Computed values

When AlMe2Cl adsorbed on Si(111), with one OH on each top Si atom (adsorbed without dissociation, 0.87/nm²) is calculated with RPA+rSE@PBEsol//r2SCAN+rVV10 (remark: not checked against measurements; an idealized termination; counts from the monomer, though the vapour can be largely dimers), the adsorption energy (negative if bound) is -1.55 eV.

When H<sub>2</sub> adsorbed on the clean C54 TiSi<sub>2</sub>(001) surface (adsorbed without dissociation, 0.64/nm²) is calculated with optB88-vdW (remark: not checked against measurements; the thin slab distorts; the surface is metastable, as it has a lower form), the adsorption energy (negative if bound) is -0.37 eV.